Simulation summary

When the (1 0 0) facet of tetragonal Tl2SnSe5 (I4/mcm) is calculated with r2SCAN+rVV10, the surface energy is 0.31 J/m².
When the (0 0 1) facet of monoclinic In3Sn (C2/m) is calculated with RPBE, the surface energy is 0.21 J/m².
When the (1 1 -1) facet of triclinic BiIn28Ga3O48 (P-1) is calculated with r2SCAN meta-GGA, the surface energy is 0.97 J/m².
When the (0 1 0) facet of orthorhombic CsTbZnSe3 (Cmcm) is calculated with r2SCAN meta-GGA, the surface energy is 0.24 J/m².
When the (0 0 1) facet of tetragonal Mg2Rh (I4/mmm) is calculated with r2SCAN meta-GGA, the surface energy is 0.56 J/m².
We ran r2SCAN+rVV10 on the (2 1 2) facet of monoclinic C6ON4 (P21/c) and found that its surface energy is 0.17 J/m².
When the (1 0 1) facet of monoclinic TiNb5C5 (C2/m) is calculated with r2SCAN meta-GGA, the surface energy is 1.91 J/m².
When the (3 2 1) facet of cubic V6GeSi (Pm-3) is calculated with GGA-PBEsol, the surface energy is 2.77 J/m².
When the (0 0 1) facet of tetragonal Ca2Ge7O16 (P-4b2) is calculated with r2SCAN meta-GGA, the surface energy is 1.29 J/m².
When the (101) surface of NaCu7In8Te16 (I-4) is calculated with r2SCAN meta-GGA (remark: may be polar), the surface energy is 0.40 J/m².
When the (1 -1 1) facet of triclinic Cu2Te2Se (P-1) is calculated with r2SCAN meta-GGA, the surface energy is 0.18 J/m².
We ran r2SCAN+rVV10 on the (20-21) surface of Y3Pd2Ag3 (P-62m) and found that its surface energy is 1.28 J/m².
When the (01-12) facet of rhombohedral Ni5O8 (R-3m) is calculated with r2SCAN+U+rVV10 (remark: may be polar), the surface energy is 1.43 J/m².
We ran r2SCAN meta-GGA on the (2 2 1) facet of monoclinic PtSi15B8P8 (C2) and found that its surface energy is 1.51 J/m².
When the (0 0 1) facet of tetragonal Th2ScGa2 (P4/mbm) is calculated with r2SCAN meta-GGA, the surface energy is 1.52 J/m².
When the (0 0 1) facet of tetragonal KNb4O6 (P4/mmm) is calculated with r2SCAN meta-GGA, the surface energy is 0.88 J/m².